We ran rev-vdW-DF2 on an ordered monolayer of the sulfonic acid C6H6O3S (R-SO3H → RSO3* + H*, R = phenyl, H* on a surface anion) on clean TiO₂ anatase (101) (surface density 3.45 molecules per nm², 2 in each cell) (remark: this kind of calculation missed its lab check) and found that its monolayer height, measured from the uncoated surface's highest atom to the molecules' highest atom with H omitted is 5.8 Å.

We ran rev-vdW-DF2 on an ordered monolayer of the thiol C12H26S (R-SH → RS* + ½ H2, R = dodecyl) on (111) face of bare copper (surface density 5.21 molecules per nm², 2 in each cell) (remark: this kind of calculation missed its lab check; without the metal adatoms that real thiolates bind) and found that its monolayer height, measured from the uncoated surface's highest atom to the molecules' highest atom with H omitted is 14.9 Å.

When an ordered monolayer of the sulfonic acid C8H18O3S (R-SO3H → RSO3* + H*, R = octyl, H* on a surface anion) on clean (1̄11) surface of monoclinic HfO₂ (surface density 2.29 molecules per nm², 1 in each cell) is calculated with rev-vdW-DF2 (remark: this kind of calculation missed its lab check), the monolayer height, measured from the uncoated surface's highest atom to the molecules' highest atom with H omitted is 6.0 Å.